Computed values

- breaking of the Si–N bond by two molecules of aqueous HF in a SiF3-NHSiH3 cluster representing silicon nitride, associative reaction path, 1 M etchant as a preformed complex, 3 added explicit waters: ωB97M-V/SMD//B3LYP-D4 (remark: this method missed its lab check; no saddle was found, so a constrained structure stands in for it) electronic energy of the fourth transition state relative to the separated reactants (Si-N breaks) -89.1 kJ/mol
- amorphous InGaZnO4 with a low mass density of 4.75 g cm⁻³, O atom (bonded to 2 Ga and 1 Zn; 3.45 Å from the defect) at interstitial H (charge -1; as H on metal; nearest metals In at 1.7 Å, Ga at 2.8 Å, Ga at 3.5 Å and Zn at 3.7 Å): HSE06 on r²SCAN geometries (remark: such values missed their lab check; a learned potential made the glass; usually not the lowest form at this charge) quadrupole coupling C_Q of ¹⁷O 5.03 MHz
- wurtzite aluminum nitride (P63mc), H interstitial paired with Mg substituting for Al, net charge 0 e: r2SCAN meta-GGA Bader charge of N (one atom 3.4 Å from the defect's centre) -2.39 e, Bader charge of Al (mean over 3 atoms 3.9 Å from the defect's centre) 2.40 e
- anosovite-type tantalum(V) nitride, F interstitial: r²SCAN with HSE06 band edges (remark: a lower state may be missing; a further charge may be stable) lowest stable charge -1 e
- CO adsorbed on Ru(0001), slab area 1.02 × 10⁻¹⁴ cm² per cell: rev-vdW-DF2 mean adsorption energy per adsorbate (negative if bound) (1.0 per nm²) -2.03 eV, mean adsorption energy per adsorbate (negative if bound) (3.9 per nm²) -2.01 eV, mean adsorption energy per adsorbate (negative if bound) (5.9 per nm²) -1.98 eV, mean adsorption energy per adsorbate (negative if bound) (7.9 per nm²) -1.94 eV, mean adsorption energy per adsorbate (negative if bound) (9.8 per nm²) -1.91 eV, mean adsorption energy per adsorbate (negative if bound) (11.8 per nm²) -1.88 eV
- O-site N in amorphous In-Zn mixed oxide ([In]:[Zn] = 2:1): r2SCAN meta-GGA (remark: a learned potential made the glass; not checked against measurements, and a related check on crystals missed) standard deviation over sites of the reaction energy of filling the O vacancy (from ½N2, charge +2 when empty and -1 when filled, Fermi level at the conduction band minimum) 0.91 eV
- β-Si3N4(0001) with 6.0 × 10¹⁴ NH2/cm² and 6.0 × 10¹⁴ NH/cm², etch step (*N)2(*NH)Si(OH) + HF(g) + H2O(g) → (*N)2(*NH)SiF + H2O(g) + H2O(g) (HF replacing OH, with H2O as the proton's relay), simulation box with 1.50 nm² in-plane area: RPBE//r²SCAN+rVV10 (remark: r2SCAN+rVV10 missed its lab check on barriers; a higher saddle may lie on the way) activation barrier (from the adsorbed state) 2.01 eV, transition-state energy (relative to the separated reactants) 1.29 eV, reverse barrier (from the adsorbed products) 1.90 eV
- gas-phase reaction Pt(iPr-amd)2 + H2O → Pt(OH)(iPr-amd) + HiPr-amd, iPr-amd: N,N'-diisopropylacetamidinato: r²SCAN-D4//PBE0-D3(BJ) (remark: not checked against measurements) reaction enthalpy at 298 K 115.2 kJ/mol
- amorphous TiO2 with 4.1 OH per nm² plus the O-MoCl4* groups left by O-H* + MoCl5 → O-MoCl4* + HCl, H2 adsorbed, 1.46 nm² of surface per supercell: r²SCAN+rVV10 (remark: not checked against measurements; one patch of a glass that a learned potential made) molecular adsorption energy (negative if bound) -0.12 eV
- pristine C54-TiSi2(001), reaction Hf(NMe2)4 → C8H23HfN4* + H* (by C-H scission; Hf(NMe2)4 = tetrakis(dimethylamido)hafnium) at a full inhibitor layer of butanal (bound by butanal → C4H7O* + H*; 3.8 per nm²), 1.57 nm² of surface per supercell: optB88-vdW//r²SCAN+rVV10 (remark: not checked against measurements; a product has no bond to the surface, and might desorb; the inhibitors move aside, over an unknown barrier; the slab has a lower form) reaction energy (from the separated reactants to the adsorbed products) -0.28 eV
- Si(100)-(2×1) with one OH and one H on each dimer, all OH on the same side of the dimer row, etch step (*Si)2(*SiH)Si(OH) + HF(g) + HF(g) → (*Si)2(*SiH)SiF + HF(g) + H2O(g) (HF replacing OH, with a second HF as the proton's relay), periodic surface cell, 1.18 nm² in area: ωB97M-V//r²SCAN+rVV10 with a CCSD(T) cluster correction (remark: r2SCAN+rVV10 missed its lab check on barriers; a barrierless path may exist; a higher saddle may lie on the way; the saddle covers only a later part of the step) activation barrier (from the adsorbed state) 0.52 eV, transition-state energy (relative to the separated reactants) -0.46 eV, overall barrier (largest rise from any state to a later one, desorption included) 0.82 eV
- atomic Ni adsorbed on Al/Ni-terminated NiAl(110) precovered with 4.3 CN per nm², slab area 0.94 × 10⁻¹⁴ cm² per cell: RPBE//rev-vdW-DF2 (remark: the same calculation in rev-vdW-DF2 missed its lab check on clean surfaces; the search may have missed a lower arrangement of the layer) formation energy (against Ni(s)) -0.32 eV, change in adsorption energy from the clean surface (positive if weaker) -1.19 eV
- He–Cu pair (neutral atoms, isolated), lowest electronic state found, unrestricted calculation: scalar-relativistic r²SCAN expectation value of S² (2 Å apart) 0.75, expectation value of S² (2.2 Å apart) 0.75, expectation value of S² (2.4 Å apart) 0.75, expectation value of S² (2.6 Å apart) 0.75, expectation value of S² (2.8 Å apart) 0.75
- S atom occupying an interfacial Si site in the CoSi2(111)/3C-SiC(111) coincidence structure (both slabs Si-terminated), interfacial solute density of one atom per 1.10 nm², 9:13 surface cells in coincidence at 13.9°, SiC side strained by 1.5% and 1.5%: r2SCAN meta-GGA (remark: this method missed its lab check; an idealized interface, with no sites tried inside the SiC; includes a transfer of charge that parted faces wouldn't have) Rice-Wang change in the work of separation per solute atom (negative if embrittling) (solute on the SiC fracture surface) -0.49 eV, change in the work of separation per area (solute on the SiC fracture surface) -0.07 J/m²
- an O vacancy near the interface of amorphous Al2O3 on amorphous InGaZnO4, 2.4 Å into the amorphous InGaZnO4 from interface 1, total charge 0, reaction: the O vacancy + H2 → 2 H on its cations: HISS + transition-state theory with a kT/h prefactor (remark: one path at one site in one model; not checked against measurements) log10 of the zero-point-corrected reverse rate per second (at 125 °C) -8.8, log10 of the zero-point-corrected reverse rate per second (at 400 °C) 0.3
- the gas-phase reaction InH2(NHMe) → InH3 + HN=CH2: transition-state theory on r²SCAN-D4//PBE0-D3(BJ) (remark: not checked against measurements; the saddle lies below the separated products) log10 of the high-pressure rate constant in s⁻¹ (200 °C) -1.6, log10 of the high-pressure rate constant in s⁻¹ (300 °C) 1.0, log10 of the high-pressure rate constant in s⁻¹ (400 °C) 2.8